DFT results

- orthorhombic TaTiO$_4$ (Cmmm), under -1% of biaxial strain in the (100) plane ({110} on the underlying tetragonal axes): DFT-PBEsol (remark: doubtful) density of states within about 0.4 eV of the Fermi level 0.486 states/eV per atom, spin polarisation near the Fermi level 10.90 %, largest spin moment on one atom 0.133 μB
- cubic Cs (caesium) (Fm$\bar{3}$m), (1 1 0)-oriented surface, 16.1 Å film: PBE+D3(BJ) work function 1.98 eV; vs measured: Cs (bcc, Im-3m): work function = 2.18 eV (single crystal, (110) face)